Simulation summary

[PET-OMat-S+D3(BJ) (machine-learned potential)] RbKCu2Se2 (space group No. 164): ΔE_f = -0.64 eV/atom